Computed values

Compound & Space group & Method & Result \\
\hline
monoclinic PbZnBr$_{2}$I$_{2}$ & C2/m & r2SCAN+D3(BJ) & lowest optical phonon frequency at Γ (imaginary shown as negative) 40.62 cm^-1 \\
orthorhombic CaPd$_{2}$AsP$_{3}$ & Imm2 & revTPSS & calculated E$_{g}$ 0.00 eV \\